Computed values

## clean TiN(100), reaction MoCl5 → MoCl4* + Cl* at a full inhibitor layer of benzaldehyde (bound by benzaldehyde → benzaldehyde*; 2.2 per nm²), less one molecule per cell,, 1.78 nm² surface unit cell, gas-phase pressure of 10 Pa
transition-state theory on r2SCAN+rVV10 results
remark: not checked against measurements; an unconfirmed saddle; other bonds change too; the inhibitors move aside, over an unknown barrier; with estimated vibrations
k_B T² d ln k/dT for the reaction from the adsorbed state at 400 °C: 0.82 eV
log10(ν / s⁻¹) of the reaction out of the adsorbed state at 400 °C: 13.2
base-10 logarithm of the unimolecular rate constant from the adsorbed state in s⁻¹ at 400 °C: 7.1
log10 of the forward turnover frequency in s⁻¹ at 400 °C, neglecting the reverse reaction: 4.1

## bare amorphous HfO2 surface, MoF6 adsorbed, 1.19 nm² surface unit cell, gas-phase pressure of 10 Pa
transition-state theory on r2SCAN+rVV10 results
remark: a lower, reacted state exists; includes a rearrangement of the surface; one patch of a glass that a learned potential made
log10 of the fractional coverage of physisorbed or chemisorbed intact molecules in equilibrium with the gas at 250 °C, not counting reactions: 0.0

## a-SiO2 with an OH site density of 4.1 sites/nm², reaction C10H23OSi* + H* → C10H24OSi at a full inhibitor layer of (dimethylamino)dimethyl(octyl)silane (bound by SiMe2(nOct)(NMe2) + H* → SiC10H23* + C2H7N; 2.8 per nm²), supercell area of 1.45 nm²
transition-state theory on rev-vdW-DF2//r2SCAN+rVV10 results
remark: r2SCAN+rVV10 missed its lab check on layers' densities and losses; a higher saddle may lie on the way; an unconfirmed saddle; one patch of a glass that a learned potential made; the loss may only thin the layer; the slab has a lower form; with estimated vibrations
log₁₀ of the net reaction rate per surface site (s⁻¹) at 150 °C, side reactions ignored: -12.3
log₁₀ of the net reaction rate per surface site (s⁻¹) at 250 °C, side reactions ignored: -6.0
log₁₀ of the net reaction rate per surface site (s⁻¹) at 350 °C, side reactions ignored: -1.8
log₁₀ of the net reaction rate per surface site (s⁻¹) at 450 °C, side reactions ignored: 1.1

## bare W(110), MoCl5 adsorbed on a full inhibitor layer of 1-octanethiol (bound by OctSH → C8H17S* + ½ H2; 6.1 per nm²), less one molecule per cell,, 1.48 nm² cell
transition-state theory on rev-vdW-DF2//r2SCAN+rVV10 results
remark: not checked against measurements; it binds more strongly between the inhibitors; the adsorbed precursor is ionized, so this holds only at about one per cell; with estimated vibrations
activation energy for molecular desorption from the Arrhenius equation at 400 °C: 0.84 eV
log10 of the molecular desorption rate constant in s⁻¹ at 250 °C: 8.7
log10 of the molecular desorption rate constant in s⁻¹ at 400 °C: 10.5
log10 of the molecular desorption rate constant in s⁻¹ at 550 °C: 11.7

## bare Ru(0001), reaction HfCp(NMe2)3 → Hf(C5H5)(NMe2)2* + NMe2* (HfCp(NMe2)3 = (cyclopentadienyl)tris(dimethylamido)hafnium) at a full inhibitor layer of octylphosphonic acid (bound by OctPO3H2 → PC8H18O3* + ½ H2; 5.7 per nm²), less one molecule per cell,, 1.57 nm² cell, gas at 10 Pa
transition-state theory on r2SCAN+rVV10 results
remark: not checked against measurements; a surface atom is drawn up, over an unknown barrier; from a constrained structure, not a true saddle; the final products' energy is unknown; the reference layer relaxed to a lower form; with estimated vibrations
log₁₀ of the net reaction rate per surface site (s⁻¹) at 150 °C, side reactions ignored: -94.8
log₁₀ of the net reaction rate per surface site (s⁻¹) at 250 °C, side reactions ignored: -78.0
log₁₀ of the net reaction rate per surface site (s⁻¹) at 350 °C, side reactions ignored: -66.6